Calculated properties

DFT-HSE06 run on cubic AsB (F-43m), Be_B-C_As associate, in its lowest form at each charge (remark: not checked against measurements) finished: CTL (0/-1) referenced to the valence band edge, cell volume changed hydrostatically by -1.5% = 0.100 eV, CTL (0/-1) referenced to the valence band edge, cell volume changed hydrostatically by +1.5% = 0.122 eV, ε(0/-1) − E_VBM at -2% (001) biaxial strain, lowest-energy orientation = 0.024 eV, thermodynamic transition level (0/-1) relative to the valence band maximum, uniaxial stress along [110] giving -1% strain, energetically preferred orientation = 0.059 eV, thermodynamic transition level (0/-1) relative to the valence band maximum, uniaxial stress along [110] giving +1% strain, energetically preferred orientation = 0.081 eV
rev-vdW-DF2 run on bilayer of α-In2Se3-type Al2Te3 (fourfold side down) midway between AbBcA BaAcB and AbBcA CbBaC stacking, sites lettered from the bottom, anions in capitals (remark: not checked against measurements; rough, as the gap is nearly or fully closed) finished: ΔV (top vacuum − bottom vacuum) = -2077.8 mV
r²SCAN with a full core hole run on amorphous In-Zn oxide (In:Zn = 1:2), O atom (neighbours Zn at 1.92 Å (which has 4 O), Zn at 1.97 Å (4 O), Zn at 1.99 Å (4 O), In at 2.22 Å (6 O); 3.55 Å from the defect) at an O vacancy (charge 0; the missing O was bonded to 4 Zn; nearest metals Zn at 1.6 Å, Zn at 1.7 Å, Zn at 1.8 Å, Zn at 2.4 Å and Zn at 3.4 Å), 1 eV broadening, energy scale calibrated to ZnO's measured peak (remark: such values missed their lab check; a learned potential made the glass) finished: leading-edge position of the O K-edge XAS at σ_abs = 0.25 Mb = 532.10 eV, intensity-weighted mean energy of the O K-edge absorption (528–548 eV) = 538.55 eV, O K-edge NEXAFS peak position (1st of 2) = 533.9 eV, O K-edge absorption peak energy (2nd of 2 peaks) = 536.0 eV
r²SCAN molecular dynamics run on Sb2Te3, knocked-on antimony atom, tetradymite structure, bonded to 6 Te, 140-atom cell at 0 K, at r2SCAN+rVV10's lattice, kicked along [-1 0.39 0.61 0.14], 19° from pointing at a bonded neighbour, on a line that passes 1.0 Å from the Te atom 2.8 Å ahead, one trajectory after a recoil of 27.1 eV finished: number of surviving Sb vacancies = 0.00, number of surviving Te vacancies = 1, final N_int + N_off-site + N_antisite = 4, like-atom replacement count = 0.00, final distance of the primary recoil atom from its original lattice site = 5.4 angstrom